Formula; System; Theory; Remark; Lowest-energy removal cost among the sites examined, any ligands taken off the surface [eV]
7.8 HCl nm⁻² on initially bare Si(111) with the (2×2) adatom–rest-atom reconstruction; removal of one surface atom as SiCl3(g), cell area 1.53 nm²; HSE06//r2SCAN+rVV10; "not checked against measurements; a rebuilt layer, which a real surface needn't reach; an upper bound"; 2.14